DFT results

r²SCAN+rVV10 run on NH2 adsorbed on bare GaAs(110), coverage 0.74 per nm², intact finished: length of the shortest adsorbate-to-surface N-Ga bond = 1.84 Å, largest change in d(N–H) from the free to the adsorbed molecule = -0.015 Å
r²SCAN+rVV10 run on SiMe3(NMe2) adsorbed on bare β-Ga2O3(010), adsorbed without dissociation, 0.73/nm² (remark: the surface is metastable, as it has a lower form) finished: length of the shortest adsorbate-to-surface N-Ga bond = 2.06 Å, largest change in d(Si–N) from the free to the adsorbed molecule = 0.121 Å, largest change in d(C–N) from the free to the adsorbed molecule = 0.043 Å, largest change in d(Si–C) from the free to the adsorbed molecule = -0.015 Å